crystal  symmetry  system  theory  remark  result
ReAsF  P-6m2  -  r²SCAN+rVV10  -  average DOS within approximately ±0.2 eV of the Fermi level 0.700 states/eV per atom
C15 Ni2Zr  -  -  RPBE  -  average DOS within approximately ±0.2 eV of the Fermi level 1.041 states/eV per atom
trigonal SSeTi  P-3m1  constrained to the HfSSe lattice  rev-vdW-DF2  -  average DOS within approximately ±0.2 eV of the Fermi level 0.321 states/eV per atom; modulus of rigidity (Hill average) 16.40 GPa; Young's modulus E in the Hill approximation 35.44 GPa; C11 79.16 GPa; C12 6.86 GPa; C13 -0.50 GPa
tetragonal PtAl2 (platinum dialuminide)  P4/mmm  -  PBEsol  -  average DOS within approximately ±0.2 eV of the Fermi level 0.426 states/eV per atom; modulus of rigidity (Hill average) 46.68 GPa; Young's modulus E in the Hill approximation 125.5 GPa; C11 232.7 GPa; C12 38.12 GPa; C13 125.0 GPa
hexagonal Na2O4PbSn  P-6m2  under 2.5 GPa  PBE+D3(BJ)  -  average DOS within approximately ±0.2 eV of the Fermi level 0.105 states/eV per atom
PbSiSe3  R3m  -  rev-vdW-DF2  -  average DOS within approximately ±0.2 eV of the Fermi level 0.238 states/eV per atom
IrNiSi4  R-3m  -  PBEsol  -  average DOS within approximately ±0.2 eV of the Fermi level 0.224 states/eV per atom
hexagonal Si (silicon)  P63/mmc  -  PBEsol  -  average DOS within approximately ±0.2 eV of the Fermi level 0.405 states/eV per atom
tetragonal BaPtSi3  I4mm  -1.5% [001] uniaxial strain, lateral dimensions fixed  PW91  -  average DOS within approximately ±0.2 eV of the Fermi level 0.341 states/eV per atom
monoclinic Ni3PdSi4  Pm  +1.2% axial strain in the [001] direction  PBEsol  -  average DOS within approximately ±0.2 eV of the Fermi level 0.273 states/eV per atom; total energy per atom referenced to zero strain 0.954 meV per atom; uniaxial stress σ (positive in tension) 1.910 GPa
Mn2STe  P3m1  -  optB88-vdW  doubtful  average DOS within approximately ±0.2 eV of the Fermi level 0.122 states/eV per atom
orthorhombic C2HfSi2Sn  Imm2  constrained to the GeSi2C2Sn lattice  r2SCAN  -  average DOS within approximately ±0.2 eV of the Fermi level 0.206 states/eV per atom
trigonal AlAsIn2N2  P3m1  -  PBE  -  average DOS within approximately ±0.2 eV of the Fermi level 0.205 states/eV per atom
trigonal C4Si3W  P3m1  -  PBE  -  average DOS within approximately ±0.2 eV of the Fermi level 0.228 states/eV per atom
cubic Laves phase CaPd2  -  under 6 GPa  PBEsol  -  average DOS within approximately ±0.2 eV of the Fermi level 0.568 states/eV per atom
orthorhombic TaW2  Fmmm  (001) plane strained biaxially by +2.4%  PBEsol  -  average DOS within approximately ±0.2 eV of the Fermi level 0.482 states/eV per atom; mean magnitude of the group velocity on the Fermi surface 7.120 10⁵ m/s
tetragonal CuH2InO2  P-4m2  under 8 GPa  PBE+D3(BJ)  -  average DOS within approximately ±0.2 eV of the Fermi level 0.086 states/eV per atom
orthorhombic ordered Hf0.5Ti0.5Si  Pmc21  +2.4% [100] uniaxial strain, lateral dimensions fixed  r2SCAN  -  average DOS within approximately ±0.2 eV of the Fermi level 0.241 states/eV per atom
cubic Cu (copper)  Fm-3m  +2.4% [111] uniaxial strain, lateral dimensions fixed  revTPSS  -  average DOS within approximately ±0.2 eV of the Fermi level 0.298 states/eV per atom; mean magnitude of the group velocity on the Fermi surface 10.96 10⁵ m/s; total energy per atom referenced to zero strain 4.687 meV per atom; uniaxial stress σ (positive in tension) 6.523 GPa
orthorhombic GeIn2S2Te2  Imm2  -  r2SCAN  -  average DOS within approximately ±0.2 eV of the Fermi level 0.242 states/eV per atom
rhombohedral ordered In0.2Ga0.8P0.2Sb0.8  R3m  +3% equibiaxial strain in (10-10), other strain components zero  vdW-DF-cx  -  average DOS within approximately ±0.2 eV of the Fermi level 0.075 states/eV per atom
orthorhombic Al3MoNiPt  Amm2  +2.4% [100] uniaxial strain, lateral dimensions fixed  LDA  -  average DOS within approximately ±0.2 eV of the Fermi level 0.629 states/eV per atom
theta-tantalum nitride  P-6m2  under 12 GPa  LDA  -  average DOS within approximately ±0.2 eV of the Fermi level 0.038 states/eV per atom
monoclinic GePb3  C2/m  constrained to the Sn3Ge lattice  LDA  -  average DOS within approximately ±0.2 eV of the Fermi level 0.479 states/eV per atom